Simulation summary

α-cristobalite SiO2(101) with 4.9 single silanols per nm², etch step (*O)SiF3 + NH3(g) → *OH + SiF3(NH2)(g) (NH3 breaking the last Si-O back bond; once the site has reacted with 2 HF), 1.63 nm² cell | r²SCAN+rVV10 (remark: so low a frequency is only rough) | lower bound on the magnitude of the TS imaginary frequency: 140 1/cm
Si(100)-(2×1), with one NH2 and one H on each dimer, and every NH2 on the same side of the row, etch step (*Si)2(*SiH)Si(NH2) + H2O(g) + H2O(g) → (*Si)(*SiH)Si(NH2)(OH) + *SiH + H2O(g) (H2O breaking the Si-Si back bond, with a second H2O as the proton's relay), 1.18 nm² cell | r²SCAN+rVV10 | lower bound on the magnitude of the TS imaginary frequency: 611 1/cm